First-principles data

hexagonal Ni6InSb in P-6m2 by DFT (r2SCAN) → density 9.753 g/cm³, mean distance to the nearest neighbour 2.538 Å, lattice constant a 5.246 Å, lattice constant c 4.205 Å, mean distance from In to its 12 nearest neighbours 2.630 Å, mean distance from Sb to its 12 nearest neighbours 2.624 Å
Zr3Rh2NiGa3 in P-62m by DFT (r2SCAN) → density 8.381 g/cm³, mean distance to the nearest neighbour 2.623 Å, lattice constant a 7.150 Å, lattice constant c 3.344 Å, mean distance from the Rh site to its 9 nearest neighbours 2.739 Å